DFT results

near-interface V_Ga at the Al2O3/In0.5Ga0.5As(001) interface, As-terminated, 2.4 Å into the In0.5Ga0.5As from interface 2, the lower As-terminated (001) face of In0.5Ga0.5As against Al2O3, at a site bonded to 4 As by hybrid DFT (HSE06) (remark: one site in one model) => net magnetic moment (spin only) in charge state -2 1 Bohr magnetons, shortest As···As separation across the vacancy, charge state -2 3.09 angstrom, Hirshfeld spin moment of the As atom carrying the most spin, charge state -2 0.60 Bohr magnetons